DFT results

When monoclinic Na2CuFeO4 (#10) is calculated with r2SCAN+U, the B_0 is 96 GPa. We ran r2SCAN on cubic CuIr2S4 and found that its B_0 is 125 GPa. We ran r2SCAN on tetragonal YFe4Al8 (#139) and found that its B_0 is 118 GPa. We ran r2SCAN on orthorhombic Zn2Sn2SbP3 (#17) and found that its B_0 is 65 GPa. We ran r2SCAN+U on Y2W2O7 (C2/m) and found that its B_0 is 194 GPa. When V2Ru2Ge (I4/mmm) is calculated with r2SCAN, the B_0 is 244 GPa. We ran r2SCAN+rVV10 on rhombohedral Ge4Te3Se (#160) and found that its B_0 is 38 GPa. We ran r2SCAN+U+rVV10 on triclinic FeVMoO7 (#2) and found that its B_0 is 49 GPa. When tetragonal SrGeN (#129) is calculated with r2SCAN+rVV10, the B_0 is 73 GPa. When NaNO2 (Imm2) (no spin) is calculated with r2SCAN+U, the B_0 is 30 GPa. Experiment gives NaNO2 (Imm2) a bulk modulus of 21.9 GPa (single crystal, diamond-anvil single-crystal XRD). We ran r2SCAN+rVV10 on tetragonal In2AlBi3 (#119) and found that its B_0 is 41 GPa. When monoclinic CaLaMnNbO6 (#4) is calculated with r2SCAN+U, the B_0 is 148 GPa. We ran r2SCAN+rVV10 on orthorhombic NaSn4Te5 (#71) and found that its B_0 is 42 GPa. We ran r2SCAN+rVV10 on orthorhombic Pr3O4Br (#63) and found that its B_0 is 99 GPa. When orthorhombic La3Cu2In3 (#63) is calculated with r2SCAN, the B_0 is 55 GPa. We ran r2SCAN on orthorhombic SrAl2S4 (#66) and found that its B_0 is 40 GPa.